Computed values

* orthorhombic Zr-Co-Cu compound Zr4CoCu (Cmmm, #65): r²SCAN+rVV10 formation enthalpy -0.11 eV per atom